Simulation summary

Calculations on an Al self-adatom on Al(111) with 25 at.% Mn in the outermost layer with DFT-PBEsol (remark: the adatom is metastable, as it's lower once it enters or rearranges the surface; the adatom is partly embedded, or the surface buckles under it; the added element's arrangement is assumed) yield a shortest adatom–Mn bond length at the global-minimum site of 2.40 Å, an adatom height at the lowest-energy site, relative to the outermost atom of the clean surface of 0.96 Å, an atoms-in-molecules (AIM) charge at the lowest-energy site of 0.32 e and an adatom local spin magnetic moment, magnitude, by Hirshfeld analysis at the energetically most favourable site of 0.02 μB.